DFT results

C4H6O4 in aqueous solution, singlet, protonated at carboxyl O ×2; ligand, in any protonation state: succinate / B3LYP-D4/C-PCM with no outer waters / internuclear distance between the most positively charged H and the O bonded to it: 0.976 Å / vibrational ZPE: 275.1 kJ mol⁻¹
bare Cu(111) versus methylated amorphous SiO2 (a model of SiOCH), with 2.8 Si-CH3 and 1.4 OH per nm², initial uptake of bis(cyclopentadienyl)ruthenium after the inhibitor butanethiol (100 Pa; a full layer wherever it stays), precursor at 10 Pa / transition-state theory on optB88-vdW//r²SCAN+rVV10 (no better than guessing on published processes) (remark: r2SCAN+rVV10 missed its lab check on sticking probabilities; first steps on ideal surfaces, not a film's selectivity; one patch of a glass that a learned potential made; the slab may have a lower form; this approach missed its lab check on selectivity; uptake on Cu(111) is rough; uptake on SiOCH may be too low) / decadic logarithm of the uptake rate ratio r(Cu(111))/r(SiOCH) at 150 °C: -28.1 / decadic logarithm of the uptake rate ratio r(Cu(111))/r(SiOCH) at 250 °C: -23.5
clean SrO-terminated (001) surface of tetragonal SrTiO3, etch step Br2(g) → Br (on 1 O and 2 Sr) + Br (on 2 Sr) (Br2 breaking its Br-Br bond), periodic surface cell, 1.21 nm² in area / RPBE//r²SCAN+rVV10 (remark: not checked against measurements) / ΔE from the separated reactants to the product: -1.32 eV
amorphous InGaO_x (In/Ga = 1/5), O atom (neighbours Ga at 1.81 Å (which has 4 O), Ga at 1.92 Å (3 O), In at 2.12 Å (5 O); 2.17 Å from the defect) at an O vacancy (charge 0; the missing O was bonded to 4 Ga; nearest metals Ga at 1.3 Å, Ga at 1.6 Å, Ga at 2.3 Å, Ga at 2.3 Å and Ga at 3.4 Å) / DFT (r2SCAN) (remark: such values missed their lab check; a learned potential made the glass) / ¹⁷O quadrupole coupling C_Q (eQV_zz/h): 5.44 MHz / asymmetry ηQ of the quadrupole coupling tensor: 0.13
product complex of the vapor-phase ligand redistribution MoCl5 + Zn(C2H5)2 → Mo(C2H5)Cl4 + Zn(C2H5)Cl, multiplicity: doublet / ωB97X-D3(BJ) / Zn–Cl distance (bond formed in the reaction): 2.37 Å / Zn–Cl Mayer BO (bond made in the reaction): 0.44
gaseous B(allyl)Me2, name: (allyl)dimethylborane / ωB97M-V//ωB97X-D3(BJ) (remark: the ion is at best metastable) / C-centred 2p character of the orbital holding the additional electron in the structurally relaxed anion: 81 % / H-centred 1s character of the orbital holding the additional electron in the structurally relaxed anion: 8 % / B-centred 2p character of the orbital holding the additional electron in the structurally relaxed anion: 4 % / RMS radius of the excess-electron orbital in the relaxed anion: 1.8 Å
rutile titanium dioxide, H_i–H_i center, charge 0, spin 1, about C1 symmetry, nucleus: O with 3 Ti at 1.88 to 2.03 Å, 2.03 Å from the atom with the most spin / DD-PBE0 on HSE06 geometries (remark: the sign means little, as η is near 1) / electric quadrupole interaction constant eQV_zz/h of O-17: 1.13 MHz
Al2O3 (amorphous, initially bare) after 2-for-1 substitution of F for O at 9.9 O sites per square nanometer, periodic surface cell, 1.11 nm² in area / r²SCAN+rVV10 (remark: a rebuilt layer, which a real surface needn't reach; from a provisional projection; one patch of a glass that a learned potential made; the slab may be too thin) / ICOHP(F-Al), mean for added F bonded to 2 Al: -5.20 eV / ICOBI-derived mean bond order of F–Al bonds formed by added F having 2 Al in the first coordination shell: 0.38
tetragonal ZrO2 in P42/nmc with Gd at 3.12% and Sc at 3.12% of the cation sites and O vacancies at 1.56% of the O sites for charge neutrality, stress-free, Zr30GdScO63 SQS supercell, one configuration / DFT (LDA) (remark: the same calculation in r2SCAN+rVV10 missed its lab check) / εr^S (static, mean): 38.0 / smallest eigenvalue of the static εr tensor at zero strain change: 21.9 / intermediate principal static κ at fixed strain: 43.8 / maximum principal value of the clamped static dielectric tensor (constant strain): 48.3
the reaction cyclo[CCHCH(O)CHCH]* → CHCH(O)CHCHC* on W(110) / optB88-vdW//rev-vdW-DF2 (remark: the same calculation in rev-vdW-DF2 missed its lab check) / forward barrier Ea,fwd, referenced to the adsorbed reactant: 0.42 eV
am-InGaZnO4, Ga atom (bonded to 4 O; 3.22 Å from the defect) at interstitial H (charge -1; as a hydroxyl; nearest metals Ga at 2.4 Å, Ga at 2.5 Å, Zn at 2.8 Å, Ga at 2.9 Å and Ga at 3.1 Å) / DFT (r2SCAN) (remark: such values missed their lab check; a learned potential made the glass; metals trap two of the electrons, and in HSE06 such forms are almost never as stable as charge +1) / ⁷¹Ga QCC (C_Q): 10.5 MHz / asymmetry ηQ of the quadrupole coupling tensor: 0.65
cyclo[CH(SiH)CHCHCHCH] adsorbed on Si-terminated C54-TiSi2(111) / RPBE//rev-vdW-DF2 (remark: the same calculation in rev-vdW-DF2 missed its lab check) / formation energy referenced to gas-phase SiH4, CH4 and H2: 6.76 eV
clean (111) surface of rhodium, Si atom (in Cl2Si; bonded to 2 Cl, and to 3 Rh of the surface; one of 2 alike) of reacted Si2Cl6 (split into 2 × Cl2Si (on Rh) and 2 × Cl (on Rh)), adsorbed at an areal density of 1.01/nm² / r²SCAN+rVV10 (remark: other products may be lower) / shortest Si-Cl bond distance: 2.05 Å / longest Si-Cl bond distance: 2.15 Å / minimum adsorbate–substrate bond length d(Si–Rh): 2.24 Å / longest Si–Rh(surf) bond length: 2.84 Å / vertical offset Δz from the highest non-H atom of the pre-adsorption surface: 1.9 Å
magnesium- and zirconium-codoped wurtzite AlN, with 8.33% and 8.33% of cation sites occupied, respectively, (0001)-oriented film at 0% biaxial strain, single Al40Mg4Zr4N48 special quasirandom structure / r²SCAN+rVV10 / ρ: 3.508 g/cm^3 / effective polar-mode frequency perpendicular to the c-axis: 637 cm⁻¹ / effective polar phonon frequency along c: 544 cm⁻¹
the reaction AlCl2* → AlCl* + Cl* on Al/Ir-terminated IrAl(110) / harmonic transition-state theory on RPBE//rev-vdW-DF2 / decadic logarithm of the forward rate coefficient in s⁻¹ at 200 °C: 9.0 / decadic logarithm of the forward rate coefficient in s⁻¹ at 300 °C: 9.6 / decadic logarithm of the forward rate coefficient in s⁻¹ at 400 °C: 10.0 / log₁₀(k_−1/s⁻¹), reverse step, per site with θ = 1 for each reacting adsorbate, T = 300 °C: 11.0
Al3Nb (niobium trialuminide) (I4/mmm), Ti_Al, Al on 4d in the ideal crystal, tetragonal D0_22 polymorph / r²SCAN + defect scattering theory (remark: not checked against measurements; only the initial slope, as a whole at.% may add far less; may not be converged with the cell's size) / Δρ0,avg/c in the dilute limit: 41.0 μΩ cm per at.% / dilute-limit defect resistivity per at.% for current along a: 33.9 μΩ cm per at.% / dilute-limit defect resistivity per at.% for current along c: 55.3 μΩ cm per at.%
aqueous cleavage of the Si-Si bond of Si(OH)3-SiH2BH3⁻ (a cluster model of boron-doped silicon) by HF, microsolvated by 3 extra waters, 1 mol/L etchant, associative route / ωB97M-V/SMD//B3LYP-D4 (remark: this method missed its lab check) / gas-phase electronic term ΔE‡_gas of the Gibbs energy of activation at 25 °C: 108.8 kJ mol⁻¹ / continuum solvation contribution to ΔG‡ at 25 °C: -4.0 kJ mol⁻¹ / ΔZPVE term in ΔG‡ (25 °C): 10.9 kJ mol⁻¹ / thermal enthalpy component of the free energy barrier at 25 °C: -5.2 kJ mol⁻¹ / entropic contribution (−TΔS‡) to the Gibbs free energy of activation at 25 °C: 61.4 kJ mol⁻¹
CH3CH(CH3)CH(CH3)CH3* ⟶ CH3CH(CH3)C(CH3)CH3* + H* dissociation on the mixed Ru/Si-terminated (110) facet of RuSi (CsCl type) / r²SCAN+rVV10//rev-vdW-DF2 (remark: not checked against measurements) / reaction energy at infinite separation of the adsorbed species: 0.74 eV
gaseous ReO(NMe2), name: (dimethylamido)oxorhenium / ωB97M-V//ωB97X-D3(BJ) / cation relaxation energy (E_relaxed − E_neutral geometry): -0.06 eV / change in anion energy upon geometry optimization from the neutral structure: -0.21 eV
[Co(C2H8N2)(H2O)4]²⁺ in aqueous solution, octahedral, quartet, ligand bound by 2 amine N; ligand, in any protonation state: ethylenediamine / B3LYP-D4/C-PCM with no outer waters / bond length d(Co–N) to the amine donor: 2.140 Å / shortest cobalt–water bond length: 2.146 Å / max. cobalt–water bond length r(Co–Ow): 2.162 Å
SiC (P63mc), In on Si's site at the stacking fault (4,1) on (0001), 4H polytype, Zhdanov numbers counted towards the Si face, charge -1, relative to its hexagonal site in the bulk on the polar fault's lower-energy side / PBEsol on rescaled r²SCAN geometries (VASP) (remark: not checked against measurements; uncertain by about 0.005 eV from the potential step across the fault) / site energy ΔE in a cubic stacking environment, 0.3 Å from the centre of the planar defect towards the cation-terminated face: 0.025 eV / E_site (cubic stacking, 2.2 Å from the fault midplane toward the anion face): 0.095 eV / site energy at 2.8 Å from the fault center toward the cation face (hexagonal stacking): -0.067 eV
SiO2(101)-supported Ir_6 (α-cristobalite phase, 2.4 –OSiMe3 and 2.4 –OH per nm² of surface), most stable cluster geometry obtained, surface reaction not included / r²SCAN+rVV10 (remark: this method missed its lab check; may include a change of the surface itself; an atom lies within the surface; rests on an intact structure that is metastable against reacting with the surface) / energy per atom to break the cluster up completely into isolated adatoms on the surface: 2.51 eV / reaction energy for cluster(N) → cluster(N−1) + isolated adatom, all adsorbed: 3.91 eV / E_form per atom (vs. bulk metal): 3.22 eV / E_bind per atom, free-atom reference (positive = stable): 4.36 eV / reaction energy for dissociation into adsorbed fragments of 4 and 2 atoms: 4.78 eV / reaction energy for dissociation into adsorbed fragments of 3 and 3 atoms: 4.26 eV
P_Co substitutional defect at the Σ5 (310)[001] symmetric tilt GB in CoSi2 (fluorite), Γ = 1/0.89 atoms/nm² / DFT-PBEsol (remark: not checked against measurements; the fracture surfaces are metastable) / change in ideal work of separation per segregant atom, Rice-Wang thermodynamic model, segregant at its most favourable site on either fracture surface (negative if embrittling): -2.25 eV
monoclinic hafnium oxide, Sr_Hf, net spin moment: 0 μB for charge 0, 1 μB for charge -1, metastable defect configuration for charge 0 / DD-r²SCAN (remark: one charge is never the lowest (negative U); the host also self-traps holes; such barriers missed their lab check, and real ones can be far lower) / hole capture barrier Eb (classical, CCD, initial charge state q = -1): 0.21 eV
aqueous [Ti(H2O)7]⁴⁺, capped trigonal prismatic, singlet / B3LYP-D4/C-PCM with no outer waters / maximum harmonic vibrational wavenumber: 3762 cm⁻¹
an isolated pair of neutral Al and Zn atoms, lowest electronic state found, head-on collision, by centre-of-mass energy / scalar-relativistic MP2 (remark: not checked against measurements) / minimum interatomic separation R_min in a collision at 1000 eV: 0.4571 Å / minimum interatomic separation R_min in a collision at 3000 eV: 0.3034 Å
a-Si:H with 10 at.% H (H12Si108 model), one HCl molecule, at rest in the deepest energy well of a single cell, centered 2.2 Å from the closest atom of the undisturbed matrix, with a closest H–H contact of 2.34 Å / r²SCAN+rVV10 (remark: a learned potential made the glass; for the intact gas, which may also react with the glass) / highest harmonic frequency of the guest (host atoms fixed): 2430 cm⁻¹ / 2nd highest harmonic vibrational wavenumber of the guest in the rigid glass: 320 cm⁻¹ / 3rd highest harmonic vibrational wavenumber of the guest in the rigid glass: 280 cm⁻¹ / 4th highest harmonic frequency from the guest-only partial Hessian: 170 cm⁻¹ / 5th highest harmonic frequency from the guest-only partial Hessian: 100 cm⁻¹ / 6th highest harmonic frequency from the guest-only partial Hessian: 80 cm⁻¹
Au2Nb (P6/mmm) / DFT (r2SCAN) (remark: not checked against measurements; the lattice has imaginary phonons at 295 K in one or more functionals) / ballistic-limit conductance per cross-sectional area, current crossing the (0001) plane: 0.611 ×10¹⁵ S/m² / ballistic-limit conductance per cross-sectional area, current crossing the (10-10) plane: 0.260 ×10¹⁵ S/m² / ballistic-limit conductance per cross-sectional area, current crossing the (11-20) plane: 0.265 ×10¹⁵ S/m² / ballistic-limit conductance per cross-sectional area, current crossing the (10-11) plane: 0.554 ×10¹⁵ S/m² / mean ballistic G/A, averaged over all planes: 0.431 ×10¹⁵ S/m²
isolated neutral Zn–Pt atom pair, lowest-energy electronic solution found, head-on encounter, energy as ECM / scalar-relativistic MP2 (remark: not checked against measurements; lacks spin-orbit coupling, which matters here) / minimum interatomic separation R_min in a collision at 1 eV: 1.808 Å / minimum interatomic separation R_min in a collision at 3 eV: 1.725 Å / minimum interatomic separation R_min in a collision at 10 eV: 1.570 Å / minimum interatomic separation R_min in a collision at 30 eV: 1.371 Å / minimum interatomic separation R_min in a collision at 100 eV: 1.120 Å
gas-phase dissociative ionization e⁻ + c-C4H2F4 → C4HF4⁺ (SMILES FC1(F)[C]=CC1(F)F) (rearranged) + H + 2 e⁻, parent molecule: 3,3,4,4-tetrafluorocyclobutene / PBE0-D3(BJ)//ωB97X-D3(BJ) / thermochemical threshold at 0 K: 12.44 eV
an 8-layer stack of MoS2 in AbA BcB CaC AbA BcB CaC AbA BcB stacking, sites lettered from the bottom, anions in capitals / rev-vdW-DF2 with spin-orbit coupling (remark: not checked against measurements) / CBM weight on layer 3 from the bottom: 22 % / CBM weight on layer 4 from the bottom: 7 % / CBM weight on layer 5 from the bottom: 2 % / CBM weight on layer 6 from the bottom: 0.00 % / CBM weight on layer 7 from the bottom: 0.00 % / CBM weight on layer 8 from the bottom: 0.00 %
reaction Ru(CH2CHCHCH2)(PhEt)* → Ru(PhEt)* + CH2CHCHCH2* on Ru(0001) precovered with 0.6 PhEt per nm², 1.59 nm² cell, PhEt: ethylbenzene / RPBE//rev-vdW-DF2 (remark: DFT didn't follow the whole path) / TS energy vs. gas-phase reactant: 0.76 eV / transition-state energy relative to that on the clean surface, both referenced to the gas phase: 0.30 eV